Calculated properties

CoPdNi2(11-20) surface (P-6m2, no. 187), thickness t = 6.4 Å by DFT-HSE06 (remark: doubtful: the run may have ended in a false, metastable or unconverged electronic or spin state) => density of states N(E) averaged over approximately EF ± 0.2 eV 0.245 states/eV per atom, degree of spin polarisation around EF 17.97 %, largest local spin magnetic moment μ_spin 2.149 Bohr magnetons
Si5CGe4(010) surface (Cm, no. 8), thickness t = 7.5 Å by DFT-PBEsol => density of states N(E) averaged over approximately EF ± 0.2 eV 0.173 states/eV per atom
Ba2AuCu (Amm2, no. 38) by HISS => density of states N(E) averaged over approximately EF ± 0.2 eV 0.613 states/eV per atom, mean magnitude of the group velocity on the Fermi surface 4.923 10⁵ m/s
Sc3HfPd4 (R-3m) by DFT-PBEsol => density of states N(E) averaged over approximately EF ± 0.2 eV 0.742 states/eV per atom, Hill-averaged shear modulus GH 41.43 GPa, modulus of elasticity (Hill average) 112.2 GPa, elastic tensor component C11 189.8 GPa, elastic tensor component C12 107.1 GPa, elastic tensor component C13 93.23 GPa
AuAg (Pmma), (110) surface, 12.2 Å film by HSEsol => density of states N(E) averaged over approximately EF ± 0.2 eV 0.249 states/eV per atom
CaPdCuGa2(100) surface (I-4m2, no. 119), thickness t = 4.2 Å by DFT-r2SCAN => density of states N(E) averaged over approximately EF ± 0.2 eV 0.536 states/eV per atom
Au (Fm-3m, no. 225) by DFT-PBEsol => density of states N(E) averaged over approximately EF ± 0.2 eV 0.284 states/eV per atom, mean magnitude of the group velocity on the Fermi surface 13.37 10⁵ m/s
MnNi2Zn (Fm-3m) by PBEsol+SOC => density of states N(E) averaged over approximately EF ± 0.2 eV 0.661 states/eV per atom, largest local spin magnetic moment μ_spin 3.333 Bohr magnetons, largest magnitude of the atomic orbital moment μL 0.031 Bohr magnetons
LaSc2Ga2(100) surface (I4/mmm, no. 139), thickness t = 4.4 Å by rMS-RPBEl => density of states N(E) averaged over approximately EF ± 0.2 eV 1.105 states/eV per atom
CaPtP(11-20) surface (P6_3/mmc, no. 194), thickness t = 4.0 Å by r2SCAN+SOC => density of states N(E) averaged over approximately EF ± 0.2 eV 0.696 states/eV per atom
Ti4VFe5 (P4/mmm, no. 123) by DFT-PBEsol => density of states N(E) averaged over approximately EF ± 0.2 eV 0.614 states/eV per atom, degree of spin polarisation around EF 36.17 %, Hill-averaged shear modulus GH 93.27 GPa, modulus of elasticity (Hill average) 244.5 GPa, elastic tensor component C11 383.3 GPa, elastic tensor component C12 130.7 GPa
Y3NiGa3Sn2(10-10) surface (P-62m, no. 189), thickness t = 18.7 Å by DFT-r2SCAN => density of states N(E) averaged over approximately EF ± 0.2 eV 0.452 states/eV per atom
LaNi2BiAs (P4/nmm) by v2-sregTM (remark: doubtful) => density of states N(E) averaged over approximately EF ± 0.2 eV 0.457 states/eV per atom
BaSr, (10-10)-oriented film, ≈11 Å thick, Ba → Cs substitution at the outermost Ba sites by DFT-r2SCAN => density of states N(E) averaged over approximately EF ± 0.2 eV 1.609 states/eV per atom
MgRuGa (Amm2), (100) surface, 14.7 Å film by HISS => density of states N(E) averaged over approximately EF ± 0.2 eV 0.270 states/eV per atom
CaNi2Ga2, (100)-oriented film, ≈8 Å thick, Ca → Sr substitution at the outermost Ca sites by DFT-PBEsol => density of states N(E) averaged over approximately EF ± 0.2 eV 0.578 states/eV per atom
InSn2Te3(11-20) surface (P-3m1, no. 164), thickness t = 4.4 Å by DFT-PBEsol => density of states N(E) averaged over approximately EF ± 0.2 eV 0.411 states/eV per atom
InSb2Se (R3m, no. 160), two-dimensional structure, layer count 3 by DFT-r2SCAN => density of states N(E) averaged over approximately EF ± 0.2 eV 0.370 states/eV per atom
Y5PtSe4 (I4/mmm, no. 139) by SOGGA (remark: doubtful) => density of states N(E) averaged over approximately EF ± 0.2 eV 0.485 states/eV per atom
BaFe2Si2(101) surface (I4/mmm, no. 139), thickness t = 11.4 Å by BEEF-vdW => density of states N(E) averaged over approximately EF ± 0.2 eV 0.729 states/eV per atom, degree of spin polarisation around EF -26.05 %, largest local spin magnetic moment μ_spin 1.843 Bohr magnetons
D03 V3Al by DFT-HSE06 => density of states N(E) averaged over approximately EF ± 0.2 eV 0.403 states/eV per atom, mean magnitude of the group velocity on the Fermi surface 2.308 10⁵ m/s
CaMgCu (P4/nmm, no. 129) by SG4 => density of states N(E) averaged over approximately EF ± 0.2 eV 0.607 states/eV per atom
LaNiAgSi2(100) surface (P4/nmm, no. 129), thickness t = 6.3 Å by r2SCAN+rVV10 (remark: doubtful) => density of states N(E) averaged over approximately EF ± 0.2 eV 0.668 states/eV per atom
BaZnInGa2 (Imm2), (100) surface, 11.3 Å film by mBEEF (remark: doubtful) => density of states N(E) averaged over approximately EF ± 0.2 eV 0.434 states/eV per atom